Calculated properties

InGaZnO4 in a low-density amorphous state at 5.24 g/cm³, O atom (neighbours In at 2.11 Å (which has 4 O), In at 2.14 Å (4 O), In at 2.20 Å (5 O), In at 2.32 Å (6 O); 3.58 Å from the defect) at an O vacancy with one H 4.1 Å away (charge 0; as H on metal; the missing O was bonded to 2 In and 1 Zn; the metals nearest to the vacant site are In at 1.8 Å, In at 1.9 Å, Zn at 2.2 Å, Zn at 2.5 Å and In at 3.5 Å); HSE06 on r2SCAN geometries (remark: a learned potential made the glass; this form is never the stable one in HSE06); s contribution to the local spin moment in the PAW sphere: 0.005 electrons; p-orbital spin population in the atom's PAW sphere: 0.041 electrons